DFT results

HSE run on O vacancy–H complex near the amorphous Al₂O₃/bixbyite In₂O₃(001) interface, 0.0 Å from interface 1, on the bixbyite In₂O₃ side (remark: one site in one model; not checked against measurements) finished: binding energy (positive if bound) relative to interstitial H 7.3 Å into the bixbyite In2O3 (Fermi level at the CBM of bixbyite In2O3) = 0.41 eV